First-principles data

* initially clean α-MoO3(010) surface after adsorption of 1.5 HCl molecules per nm², surface unit cell of 1.29 nm²: r²SCAN+rVV10 (remark: the slab may be too thin) mean Bader charge (added H bonded to 1 Cl) 0.33 e, mean H-Cl bond length (added H bonded to 1 Cl) 1.287 Å
* diamond(111), with one H on each top C atom, after adsorbing 1.1 HCl per nm², surface unit cell of 0.88 nm²: r²SCAN+rVV10 (remark: a rebuilt layer, which a real surface needn't reach) mean Bader charge (added Cl bonded to 1 C) -0.35 e, mean Cl-C bond length (added Cl bonded to 1 C) 1.883 Å